DFT results

ordered Mo0.25W0.75 in Immm, under biaxial strain of -2% in the (010) plane | HSEsol | theoretical band gap 0.00 eV
CaLaRhPt in Amm2 | DFT-HSE06 | volume 23.4 Å³/atom
ScNbAs in P4/nmm | PET-OMAD-S (machine-learned potential) | lowest optical phonon at the zone centre (negative if imaginary) 124.9 cm⁻¹
WC-type hafnium monosulfide | DFT-PBEsol | density of states within about 0.2 eV of the Fermi level 0.074 states/eV per atom